First-principles data

formula, case, method, remark, transition level above valence band of monoclinic HfO2 (0/-1) [eV]
interstitial-type H defect near the interface of a monoclinic HfO2(001) layer on non-crystalline SiO2, "host a-SiO2, depth from interface 1: 6.3 Å, bonded neighbors: 1 O at q = +1, 1 Si at q = -1", HISS, one site in one model; a metastable level in HSE06; its depth differs with its charge; the same calculation in HSE06 missed its lab check, 4.10